Computed values

interstitial O atom at the asymmetric Σ75 interface joining (3 -4 0) and (2 -11 10) faces of fcc Ir grains, 52.2° misorientation, stability rank 94 (of 132 sites, from the most stable down) by ML interatomic potential, 0.9 solute atoms per nm² of area by RPBE (remark: not checked against measurements; the solute changed the boundary's structure) → segregation energy relative to the most stable bulk Ir site (negative = bound) -0.74 eV